Computed values

4H-SiC(11-20) surface with all other sites capped by H, band of the Si-H stretch of SiH3 bonded to C (mixed with the Si-H stretch of SiH bonded to three C; the lower in wavenumber of 2 such; 2 modes per cell) at the reacting site after the step SiH4(g) → SiH3* + H* (at two bonded surface atoms (bare Si and bare C)), 1.1 nm² surface cell by r2SCAN+rVV10 (remark: the product may have lower forms) => intensity-weighted mean harmonic frequency 2190 cm^-1, ν_anh (Morse estimate) 2112 cm^-1, harmonic wavenumber ν̃ of the deuterated analogue (D instead of H) 1576 cm^-1
OH-terminated α-cristobalite SiO2(101) with 4.9 single Si-OH groups per nm², band of the antisymmetric Si-O stretch of O bonded to two Si (one mode per cell) at the reacting site after the step O-H* + Si(nPr)(OMe)3 → O-Si(nPr)(OMe)2* + MeOH, 1.6 nm² surface cell by rev-vdW-DF2 (remark: such values missed their lab check in r2SCAN+rVV10; the product may have lower forms) => harmonic vibrational frequency 1106 cm^-1
Si(111):H with one H on every atop site, band of the rock of CH3 bonded to N (mixed with the rock of CH3 bonded to C; the higher in wavenumber of 2 such; 3 modes per cell) at the reacting site after the step Si-H* + Hf(NEtMe)4 → Si-Hf(NEtMe)3* + HNEtMe, 1.2 nm² surface cell by rev-vdW-DF2 (remark: the product may have lower forms) => intensity-weighted mean harmonic frequency 1200 cm^-1
monoclinic HfO2 in P21/c, N on O's site next to Sn on Hf's site, charge +4, at a 3-fold site of O, C1 symmetry, local vibrational mode: the 2nd highest of 2, an asymmetric O-N-O stretch by RPBE at r2SCAN's lattice (remark: its lab check passed, but had no case like this) => harmonic frequency 871 cm^-1
OH/NH-terminated β-Si3N4(0001) (6.0 OH nm⁻², 6.0 NH nm⁻²), band of the bend of NH bonded to two Si (mixed with the torsion of OH bonded to Si; bend of OH bonded to Si; the lower in wavenumber of 2 such; 9 modes per cell), 1.5 nm² surface cell by rev-vdW-DF2 (remark: such values missed their lab check in r2SCAN+rVV10) => intensity-weighted mean harmonic frequency 818 cm^-1
hydroxylated α-Al2O3(0001), with 15.3 bridging OH per nm², band of the bend of OH bonded to two Al (the lower in wavenumber of 2 such; 2 modes per cell) at the reacting site before the step O-H* + Hf(OMe)4 → O-Hf(OMe)3* + MeOH, 1.4 nm² cell by r2SCAN+rVV10 (remark: such values missed their lab check in r2SCAN+rVV10; less sure, as it couples to atoms that were held) => intensity-weighted mean harmonic frequency 791 cm^-1, harmonic wavenumber ν̃ of the deuterated analogue (D instead of H) 623 cm^-1
Si2N2O in Cmc21, (N(O)–N(O)) defect complex, charge +2, C1 but nearly Cs symmetry, local vibrational mode: the 2nd highest of 2, in a phonon gap by PBEsol at r2SCAN's lattice (remark: its lab check passed, but had no case like this) => harmonic frequency 828 cm^-1
GaN(10-10), with one F on each top Ga and one H on each top N, band of the Ga-F stretch of F bonded to Ga (6 modes per cell), 1.0 nm² surface cell by rev-vdW-DF2 => intensity-weighted mean harmonic frequency 631 cm^-1
clean Ge(001)-(2×1) surface, band of the Ge-Si stretch of SiH2 bonded to Ge and Si (one mode per cell) at the reacting site after the step Si2H6(g) → Si2H5* + H* (at neighbouring atoms of two dimers in one row (bare Ge and bare Ge)), 2.6 nm² surface cell by DFT-PBEsol (remark: the product may have lower forms) => harmonic vibrational frequency 320 cm^-1
monoclinic ZrO2, (C(O)–Si(Zr)) defect complex, charge +4, at a 3-fold site of O, C1 symmetry, local vibrational mode: the highest of 3, mainly a stretch of O-C by HSE06 at r2SCAN's lattice (remark: its lab check passed, but had no case like this) => harmonic frequency 1575 cm^-1